Cleavage along a (111) plane doped with La at Rh sites in Rh (space group Fm$\bar{3}$m) (La areal density 4.0 nm⁻², i.e. 1 per 4 in-plane primitive cells, uncharged cell, interlayer spacing 2.19 Å at the cut) was studied in r²SCAN (remark: r2SCAN probably overstates the clean faces' magnetism), where its traction at a rigid opening displacement of 0.25 Å equals 19.6 GPa, its traction at a rigid opening displacement of 0.45 Å equals 23.8 GPa, its traction at a rigid opening displacement of 0.52 Å equals 24.0 GPa, its traction at a rigid opening displacement of 0.65 Å equals 23.4 GPa, its traction at a rigid opening displacement of 0.9 Å equals 20.2 GPa and its traction at a rigid opening displacement of 1.4 Å equals 12.5 GPa.
Cleavage along a (100) plane decorated with O interstitials in titanium nitride (TiN) (space group Fm$\bar{3}$m) (1 O per 4 primitive 2D cells (2.79 nm⁻²), neutral cell, cleavage plane between layers 2.12 Å apart, both faces expose Ti and N) was studied in r²SCAN, where its traction at a rigid opening displacement of 0.25 Å equals 15.1 GPa, its traction at a rigid opening displacement of 0.45 Å equals 18.0 GPa, its traction at a rigid opening displacement of 0.5 Å equals 18.2 GPa, its traction at a rigid opening displacement of 0.65 Å equals 17.4 GPa, its traction at a rigid opening displacement of 0.9 Å equals 14.6 GPa and its traction at a rigid opening displacement of 1.4 Å equals 8.25 GPa.
Within r²SCAN, mode I cleavage on (100) in nickel silicide (Ni$_{3}$Si) (space group Pm$\bar{3}$m) (AuCu₃-type structure, d = 1.73 Å at the cleavage plane, terminations Ni–Si and Ni) (remark: r2SCAN probably overstates the clean faces' magnetism) is found to have a traction at a rigid opening displacement of 1.05 Å of 28.9 GPa, a traction at a rigid opening displacement of 1.4 Å of 19.5 GPa, a traction at a rigid opening displacement of 1.9 Å of 10.2 GPa, a traction at a rigid opening displacement of 2.6 Å of 3.51 GPa and a traction at a rigid opening displacement of 3.6 Å of 0.64 GPa.
Cleavage along a (0001) plane decorated with He interstitials in Co (space group P6$_{3}$/mmc) (He areal density 4.78 nm⁻², i.e. 1 per 4 in-plane primitive cells, uncharged cell, interlayer spacing 1.98 Å at the cut) was studied in GGA-PBEsol, where its traction at a rigid opening displacement of 0.25 Å equals 20.0 GPa, its traction at a rigid opening displacement of 0.45 Å equals 24.1 GPa, its traction at a rigid opening displacement of 0.52 Å equals 24.4 GPa, its traction at a rigid opening displacement of 0.65 Å equals 23.7 GPa, its traction at a rigid opening displacement of 0.9 Å equals 20.7 GPa and its traction at a rigid opening displacement of 1.4 Å equals 12.5 GPa.
Mode I cleavage on (11$\bar{2}$0) in molybdenum carbide (MoC) (space group P$\bar{6}$m2) (structure type WC, layer spacing d = 1.46 Å at the cleavage plane, two Mo–C-terminated surfaces) was studied in r²SCAN, where its traction at a rigid opening displacement of 0.15 Å equals 33.5 GPa, its traction at a rigid opening displacement of 0.3 Å equals 52.1 GPa, its traction at a rigid opening displacement of 0.45 Å equals 60.0 GPa, its traction at a rigid opening displacement of 0.54 Å equals 61.0 GPa, its traction at a rigid opening displacement of 0.6 Å equals 60.5 GPa and its traction at a rigid opening displacement of 0.8 Å equals 54.7 GPa.
Mode I cleavage on (111) in Co-Al compound CoAl (space group Pm$\bar{3}$m) (cleaved between atomic layers 0.81 Å apart, one surface Al-terminated and the other Co-terminated) was studied in r²SCAN (remark: alternating moments, which are left out, would lower it), where its traction at a rigid opening displacement of 0.45 Å equals 38.0 GPa, its traction at a rigid opening displacement of 0.6 Å equals 39.5 GPa, its traction at a rigid opening displacement of 0.8 Å equals 37.8 GPa and its traction at a rigid opening displacement of 1.05 Å equals 32.8 GPa.